MACE-MPA-0 (machine-learned potential) run on ordered Ga0.5Al0.5Sb0.25P0.25As0.5 (Aem2), under biaxial strain of -4.5% in the (010) plane finished: mean atomic volume = 23 A^3/atom
HSE06@PBE run on ordered Hf0.5Zr0.5O2 (Pc), (001) in-plane biaxial strain of -4.5%, no out-of-plane cell relaxation finished: calculated VBM–CBM gap = 6.1 eV
PBEsol run on PdCaF4 (I4/mcm) finished: calculated minimum direct band gap = 0.998 eV
r2SCAN run on PtO2 (Fm-3m) (remark: doubtful) finished: density of states within about 0.2 eV of the Fermi energy = 0.520 states/eV per atom
PBEsol run on Pb2SnHfO6 (P4/mmm) finished: mean atomic volume = 14 A^3/atom
PBEsol run on AlNaCs2Cl6 (Fm-3m) (remark: without LO-TO splitting) finished: highest-frequency Γ mode without LO–TO splitting = 337 cm-1
MACE-MPA-0 (machine-learned potential) run on FeMoPAs (P3m1) finished: incompressibility = 186 GPa
r2SCAN run on SnKP (P6_3mc) finished: incompressibility = 32 GPa